Calculated properties

When the reaction NiCl2* → NiCl* + Cl* on Ni-terminated δ-Ni2Si(100) (axes b < a < c) precovered with 7.6 CH3 per nm² (slab area 1.05 × 10⁻¹⁴ cm² per cell) is calculated with rev-vdW-DF2 (remark: the saddle has no imaginary mode on a rigid slab; the layer rearranges into a higher form than its reference, and a lower one may exist; the search may have missed a lower arrangement of the layer), the length of the breaking Ni-Cl bond in the transition state is 2.73 Å, the net Bader charge of the adsorbate at the transition state is -0.83 e and the change in forward activation energy on including zero-point energy is -0.01 eV.